a-InGaZnO4 (cooling rate 3 K/ps), O atom (bonded to 3 In and 1 Zn; 3.13 Å from the defect) at an O vacancy (charge +2; the missing O was bonded to 1 In, 1 Ga and 1 Zn; nearest metals In at 2.1 Å, Ga at 2.4 Å, Zn at 2.7 Å, Ga at 3.6 Å and Ga at 3.7 Å) | r2SCAN meta-GGA (remark: such values missed their lab check; a learned potential made the glass; includes a lasting rearrangement of the glass; the sign means little, as η is near 1) | NQCC C_Q for ¹⁷O: -3.09 MHz | EFG asymmetry parameter η: 0.91